Computed values

an isolated pair of neutral Ru and I atoms, lowest electronic state found, classical scattering by the repulsive part of the potential, by centre-of-mass energy by scalar-relativistic r²SCAN (remark: not checked against measurements) -> momentum transfer cross-section σmt at a collision energy of 100 eV 5.44 Å², momentum transfer cross-section σmt at a collision energy of 300 eV 3.53 Å², momentum transfer cross-section σmt at a collision energy of 1000 eV 1.96 Å², momentum transfer cross-section σmt at a collision energy of 3000 eV 1.07 Å²